Simulation summary

RbTe2O6 (No. 227) / r2SCAN / calculated Eg (with SOC) 0.00 eV
Ca2AuSb (No. 123) / r2SCAN+rVV10 / calculated Eg (with SOC) 0.00 eV
Ta4Nb3Co6 (R-3m) / r2SCAN / calculated Eg (with SOC) 0.00 eV
HfCo2Cu (No. 123) / r2SCAN / calculated Eg (with SOC) 0.00 eV
Mn2RhPt9 (No. 123) / r2SCAN / calculated Eg (with SOC) 0.00 eV
Hf2BiAs (No. 194) / r2SCAN / calculated Eg (with SOC) 0.00 eV
NiInBi (No. 216) / HSE06 / calculated Eg (with SOC) 0.00 eV
Ba6Bi2AsSe (No. 14) / r2SCAN+rVV10 / calculated Eg (with SOC) 0.00 eV
Ni3RhPt2 (P4/mmm) / r2SCAN / calculated Eg (with SOC) 0.00 eV
Ni14RhAu (No. 38) / r2SCAN / calculated Eg (with SOC) 0.00 eV
Cu2Sb3 (No. 167) / r2SCAN / calculated Eg (with SOC) 0.00 eV
AgAuSb4 (No. 10) / r2SCAN+rVV10 / calculated Eg (with SOC) 0.00 eV